Compound & Space group & System & Method & Remark & Result \\
\hline
monoclinic InGaZnO$_{4}$ (IGZO) & P2/m, #10 & N$_{\mathrm{O}}$–N$_{\mathrm{O}}$ center, Ga and Zn ordered in rows, charge +3, spin 1/2, on the O site with 2 Ga and 2 Zn at a mean 1.99 Å and the O site with 1 Ga and 3 In at a mean 2.15 Å, about Cs symmetry, nucleus: Ga with 3 O at 1.80 to 1.83 Å and 1 N at 1.98 Å, 2.47 Å from the atom with the most spin & PBEsol on HSE06 geometries & the sign means little, as η is near 1 & ⁶⁹Ga nuclear quadrupole coupling eQV_zz/h 40.3 MHz \\
β-Ga2O3 & C2/m & vacancy of Ga next to interstitial H, charge -1, spin 1/2, on the Ga site with 4 O at a mean 1.84 Å, about Cs symmetry, nucleus: Ga with 4 O at 1.82 to 1.86 Å, 4.27 Å from the atom with the most spin & PBEsol on HSE06 geometries & - & ⁶⁹Ga nuclear quadrupole coupling eQV_zz/h 15.0 MHz; net unpaired spin inside the atomic Voronoi polyhedron 0.000 electrons \\
wurtzite gallium nitride & P6$_{3}$mc, #186 & B$_{\mathrm{Ga}}$–V$_{\mathrm{Ga}}$ center, charge -1, spin 1, about C1 symmetry, nucleus: Ga with 4 N at 1.92 to 1.95 Å, 3.98 Å from the atom with the most spin & PBEsol on HSE06 geometries & the sign means little, as η is near 1 & ⁶⁹Ga nuclear quadrupole coupling eQV_zz/h -9.83 MHz \\